Q: What does r²SCAN give for Mo<sub>3</sub>Ru<sub>2</sub>Ni in P-6m2?
A: The density of states within about 0.2 eV of the Fermi level is 0.812 states/eV per atom.

Task: estimate the rVV10 result for Al<sub>2</sub>Si<sub>2</sub>TeS in P2/m.
Answer: hole mass (harmonic mean over directions) 0.348 m_e, shear modulus (Hill average) 16.98 GPa, Young's modulus (Hill average) 44.28 GPa, highest zone-centre vibration of the computed cell 477.3 cm⁻¹, energy of mixing from AlSiTe and AlSiS in the R-3m structure 1.289 meV/atom and Poisson's ratio (Hill average) 0.304

Q: What does DFT-LDA give for 1T-VSe<sub>2</sub> ((0001) biaxial strain, ε = +0.8%)?
A: The magnetic moment is 0.13 μB/atom.

Task: estimate the HSE result for La<sub>4</sub>In<sub>3</sub>Ga in R-3m.
Answer: density of states within about 0.2 eV of the Fermi level 0.357 states/eV per atom